Simulation summary

| compound | system | theory | remark | ΔE‡ relative to the separated reactants [eV] | ETS − EIS, with the adsorbed state as initial state (IS) [eV] |
|---|---|---|---|---|---|
| amorphous Si3N4 with 4.3 NH2 and 4.3 NH per nm² | reaction N-[C3H7Cl2Si]* + Hf(NMe2)4 → N-Hf(NMe2)3* + [C3H7Cl2Si]NMe2 (Hf(NMe2)4 = tetrakis(dimethylamido)hafnium) at a full inhibitor layer of trichloro(propyl)silane (bound by Si(nPr)Cl3 + H* → SiC3H7Cl2* + HCl; 2.6 per nm²), 1.16 nm² cell | optB88-vdW//r2SCAN+rVV10 | not checked against measurements; from a constrained structure, not a true saddle; its edge-sharing tetrahedra may be unusually reactive; one patch of a glass that a learned potential made; the slab has a lower form | 4.55 | 5.63 |